Simulation summary

We ran DFT-PBEsol on ordered CuIn$_{0.75}$Al$_{0.25}$O$_{2}$ (space group P2/m) and found that its formation energy from the elements is -1.4 eV atom⁻¹. We ran DFT-PBEsol on theta-Al2O3 (space group C2/m) (remark: doubtful: it includes the strain energy of another functional's geometry) and found that its formation energy from the elements is -3.1 eV atom⁻¹. Experimentally, Al2O3 (α, R-3c) has a formation enthalpy of -1675.7 kJ/mol. We ran DFT-PBE on NiAl3 (space group Pnma) and found that its formation energy from the elements is -0.4 eV atom⁻¹. Experiment gives it a formation enthalpy of -36 kcal/mol (orthorhombic, 298 K). We ran vdW-DF-cx on α-Si3N4 (space group P31c) (remark: doubtful: it includes the strain energy of another functional's geometry) and found that its formation energy from the elements is -1.3 eV atom⁻¹. In the lab, it shows a formation enthalpy of -1.26 eV/atom (α). When ordered Zr$_{0.75}$Ti$_{0.25}$Re$_{2}$ (space group P3m1) is calculated with DFT-PBEsol, the formation energy from the elements is -0.3 eV atom⁻¹. We ran AM05 on SnSi$_{2}$ (space group I4$_{1}$/amd) (remark: doubtful: it includes the strain energy of another functional's geometry) and found that its formation energy from the elements is 0.1 eV atom⁻¹. When HfZrCN (space group I$\bar{4}$m2) is calculated with PET-OMAD-S (machine-learned potential), the formation energy from the elements is -1.5 eV atom⁻¹. When MoWVSi$_{6}$ (space group Fmm2) is calculated with DFT-PBE (remark: doubtful: it includes the strain energy of another functional's geometry), the formation energy from the elements is -0.4 eV atom⁻¹. We ran SevenNet-0 (machine-learned potential) on anatase HfO$_{2}$ (space group I4$_{1}$/amd) and found that its formation energy from the elements is -3.6 eV atom⁻¹. Measurements on HfO2 (hafnia) find a formation enthalpy of -1113 kJ/mol (298.15 K). We ran DFT-PBEsol on Al$_{4}$Ga$_{2}$As$_{3}$Sb$_{3}$ (space group Pm) and found that its formation energy from the elements is -0.2 eV atom⁻¹. We ran SevenNet-l3i5 (machine-learned potential) on ordered Al$_{0.375}$Ga$_{0.625}$Te$_{0.25}$Se$_{0.25}$S$_{0.5}$ (space group P1) and found that its formation energy from the elements is -0.5 eV atom⁻¹. We ran PBE+D4 on InSbSe$_{3}$ (space group R3m) and found that its formation energy from the elements is -0.4 eV atom⁻¹. We ran DFT-PBEsol on CoIn$_{2}$Na$_{3}$O$_{6}$ (space group C2/m) and found that its formation energy from the elements is -1.6 eV atom⁻¹. When Pt$_{3}$Cs$_{2}$Se$_{4}$ (space group Fmmm) is calculated with MACE-MPA-0 (machine-learned potential), the formation energy from the elements is -0.7 eV atom⁻¹. We ran revPBE+D3(BJ) on a 2D slab of Zn$_{2}$PBr (space group R3m) (layer number N = 1) (remark: doubtful: it includes the strain energy of another functional's geometry) and found that its formation energy from the elements is -0.3 eV atom⁻¹. When PtPdSTe (space group R3m) is calculated with DFT (LDA) (remark: doubtful: it includes the strain energy of another functional's geometry), the formation energy from the elements is -0.3 eV atom⁻¹. When Y2Ga3Al3N8 (space group Pm) is calculated with DFT-PBEsol, the formation energy from the elements is -1.1 eV atom⁻¹. When WGeSi (space group I4mm) is calculated with PET-OMat-S (machine-learned potential), the formation energy from the elements is -0.1 eV atom⁻¹. When Sn2GeSi (space group Pmm2) is calculated with DFT-r2SCAN (remark: doubtful: it includes the strain energy of another functional's geometry), the formation energy from the elements is 0.1 eV atom⁻¹. When L12 TiPt3 (space group Pm-3m) is calculated with DFT-PBE (remark: doubtful: it includes the strain energy of another functional's geometry), the formation energy from the elements is -0.8 eV atom⁻¹. When SiC$_{3}$O$_{8}$ (space group C2) is calculated with DFT-PBEsol, the formation energy from the elements is -1.4 eV atom⁻¹. We ran PBE+D3(BJ) on ordered HfSe$_{1.75}$Te$_{0.25}$ (space group Pm) and found that its formation energy from the elements is -1.3 eV atom⁻¹. We ran DFT-r2SCAN on In2AlGaAs3Sb (space group Pm) (remark: doubtful: it includes the strain energy of another functional's geometry) and found that its formation energy from the elements is -0.4 eV atom⁻¹. When GeSiO4 (space group C2) is calculated with SevenNet-0+D3(BJ) (machine-learned potential), the formation energy from the elements is -2.3 eV atom⁻¹.